{"compound": "PbBi2F8", "space_group": "C2/m", "method": "r²SCAN", "electron mass (at 18° from [10−1]) [m_e]": 0.77, "electron mass (at 10° from [101]) [m_e]": 1.4, "electron mass (along b) [m_e]": 5.7}